Computed values

DFT (r2SCAN) run on Au₈Rh (space group No. 139) finished: density of electronic states at εF = 0.50 per eV per atom
DFT (r2SCAN) run on Zn₃Mg₆Sr₂ (space group No. 189) finished: spectral extent of optical hyperbolicity = 0.00 eV, avg. Im ε_inter for λ from 800 to 2500 nm = 42
r2SCAN+U+rVV10 run on Cu₂BrCl₃ (space group No. 12) finished: energy above the convex hull = 8 meV/atom, mass density = 3.93 g/cm3
r2SCAN+rVV10 run on C4H8ClN3O (space group P21/c) finished: number of electrons in occupied 2p states per C atom = 2.4, occupied C 2p band centre relative to the VBM = -5.54 eV, number of electrons in occupied 1s states per H atom = 0.6, occupied H 1s band centre relative to the VBM = -5.82 eV, number of electrons in occupied 2p states per O atom = 4.6, occupied O 2p band centre relative to the VBM = -3.02 eV
DFT (r2SCAN) run on Y3Ni2RhIn3 (space group P-62m) finished: bulk elastic modulus = 96 GPa
DFT (r2SCAN) run on Cu (space group No. 191) finished: interband contribution to ε2 at 3 eV = 6.6, interband contribution to ε2 at 5 eV = 6.4
DFT (r2SCAN) run on Ga₅Mg₄Sc (space group No. 123) finished: density of electronic states at εF = 0.38 per eV per atom
DFT (r2SCAN) run on Ag6Zn5 (space group C2/m) finished: ⟨V_Bader⟩(Ag) = 18.1 Å³, ⟨V_Bader⟩(Zn) = 13.9 Å³
DFT (r2SCAN) run on PtCo₂Rb₂S₄ (space group No. 69) finished: number of electrons in occupied 3p states per S atom = 4.7, occupied S 3p band centre relative to the VBM = -4.03 eV
DFT (r2SCAN) run on GaFe₆Ge (space group No. 187) finished: bare plasma frequency ωpl = 4.51 eV, square root of the mean-square Fermi velocity = 4.29 ×10⁵ m/s, λ × ρ0 = 12.1 ×10⁻¹⁶ Ω m², lowest plasma frequency ωp = 4.01 eV, maximum Drude plasma frequency = 5.36 eV, best-axis ρλ = 9.32 ×10⁻¹⁶ Ω m²
DFT (r2SCAN) run on Pd₁₂VY₃ (space group No. 123) finished: shear modulus = 63.1 GPa, Young's modulus = 165 GPa, Poisson's ratio σ = 0.31, mass density = 10 g/cm3, modulus of hydrostatic compression = 145 GPa, A^U = 0.30
r2SCAN+rVV10 run on C₅H₅N₅O₂ (space group No. 2) finished: effective mass of electrons at an angle of 4° to the crystallographic b axis = 5.6 m0, electron effective mass along a direction 23° from [100] = 14 m0, electron effective mass at 5° from c* = 32 m0
r2SCAN+rVV10 run on LaZr4Se8 (space group R-3m) finished: shear modulus = 32.4 GPa, Young's modulus = 80.3 GPa, Poisson's ratio σ = 0.24, mass density = 5.44 g/cm3, modulus of hydrostatic compression = 49.7 GPa, A^U = 1.1
DFT (r2SCAN) run on RuZrSc (space group No. 12) finished: avg. Im ε_inter for λ from 800 to 2500 nm = 41
r2SCAN+rVV10 shifted to the HSE06 gap run on HfPbTl₂Se₄ (space group No. 15) finished: computed absorption onset relative to the band gap = 1.22 eV, absorption threshold for vertical transitions at α = 10 μm⁻¹ = 2.55 eV, direct absorption coefficient at 589 nm = 0.55 per μm, ideal solar conversion efficiency of a 0.5 micron thick PV cell without phonon-assisted absorption = 7.3 %
DFT (r2SCAN) run on BaAlGe (space group P-6m2) finished: product of resistivity and electron mean free path along the least favourable axis = 42.2 ×10⁻¹⁶ Ω m²
r2SCAN shifted to the HSE06 gap run on NiTeS (space group No. 31) finished: static refractive index n(0) = 4.89, ε_inf = 23.9, optical constant n at 589 nm = 3.16, long-wavelength refractive-index anisotropy = 0.480, birefringence at 589 nm = 1.072, absorption threshold for vertical transitions at α = 1 μm⁻¹ = 0.80 eV
r2SCAN+U run on spinel Cr₄FeLiO₈ finished: electron effective mass for density of states calculations = 9.5 m0, conduction band effective density of states Nc at room temperature = 7.3e+20 cm^-3, splitting between the lowest CB and the next like-spin CB = 0.00 eV, energy offset to the CBM of the other spin channel = 1.44 eV, effective mass of holes = 3.9 m0, mdh* = 4.3 m0
r2SCAN+rVV10 run on RhAg₂KCl₆ (space group No. 148) finished: number of electrons in occupied 3p states per K atom = 6.0, occupied K 3p band centre relative to the VBM = -12.65 eV, number of electrons in occupied 4d states per Ag atom = 9.9, occupied Ag 4d band centre relative to the VBM = -1.63 eV, number of electrons in occupied 4d states per Rh atom = 7.6, occupied Rh 4d band centre relative to the VBM = -2.37 eV
DFT (r2SCAN) run on Ru₃PuB₂ (space group No. 191) finished: unscreened Drude plasma frequency ħω_p = 4.18 eV, minimum Drude plasma frequency over polarization directions = 3.43 eV, lowest plasmon energy ħω_pl = 15.84 eV, −ε′/ε″ (633 nm) = 0.11, total solar absorptance of an opaque surface = 41 %, visible light transmittance of a 10 nm film = 25 %
DFT (r2SCAN) run on LaAu10Bi (space group Pmmm) finished: formation enthalpy = -0.23 eV/atom
DFT (r2SCAN) run on In₆La₅Ca (space group No. 65) finished: interband contribution to ε2 at 0.5 eV = 20, interband contribution to ε2 at 0.75 eV = 30, interband contribution to ε2 at 1 eV = 42, interband contribution to ε2 at 1.25 eV = 36, interband contribution to ε2 at 1.5 eV = 34, interband contribution to ε2 at 2 eV = 24
r2SCAN+U run on Ce₂KBr₆ (space group No. 12) finished: number of electrons in occupied 4p states per Br atom = 5.5, occupied Br 4p band centre relative to the VBM = -5.28 eV
r2SCAN+rVV10 run on RbKN₂H₄ (space group No. 6) finished: hole mass along the a-axis = 0.87 m0, effective hole mass parallel to b = 2.4 m0, out-of-plane hole effective mass (⊥ ab) = 34 m0
r2SCAN with spin–orbit coupling run on TiLi₄O₄ (space group No. 63) finished: spin-orbit-induced spin splitting in the valence band = 0.00 meV, VB spin-splitting coefficient α = 0.00 eV Å, conduction band spin-splitting energy = 0.00 meV, CB spin-splitting coefficient α = 0.00 eV Å
r2SCAN+rVV10 run on C₁₄H₁₄CuN₄O₆ (space group No. 2) finished: bulk elastic modulus = 17 GPa
DFT (r2SCAN) run on Al₂Ca₃Ge₄ (space group No. 12) finished: electric field gradient Vzz at Al = 0.90 ×10²¹ V/m², Al quadrupolar asymmetry parameter ηQ = 0.57, unsigned quadrupole coupling constant (QCC) of Al = 3.18 MHz, highest nuclear quadrupole resonance frequency of aluminum = 0.903 MHz
DFT (r2SCAN) run on SrPdCuSb2 (space group P4/nmm) finished: first-neighbor distance r(Cu–Sb) = 2.57 Å, first-neighbor distance r(Pd–Sb) = 2.70 Å, first-neighbor distance r(Sr–Pd) = 3.44 Å
r2SCAN+U run on UCs₂Cl₆ (space group No. 164) finished: magnitude of the U spin magnetic moment with spin-orbit coupling = 1.77 μ_B, total spin magnetic moment with spin-orbit coupling = 1.90 μB per formula unit
r2SCAN+rVV10 run on Ba4NiRhZn2 (space group P-6m2) finished: stiffness coefficient c11 = 44.4 GPa, stiffness coefficient c12 = 26.9 GPa, stiffness coefficient c13 = 8.3 GPa, stiffness coefficient c33 = 26.6 GPa, stiffness coefficient c44 = 1.9 GPa
DFT (r2SCAN) run on HfZr3Fe4 (space group P4/mmm) finished: ε1 at 633 nm = 3.6, imaginary permittivity ε″ at 633 nm = 24
r2SCAN+rVV10 run on ZrMn₂Te₄ (space group No. 12) finished: density of electronic states at εF = 0.056 per eV per atom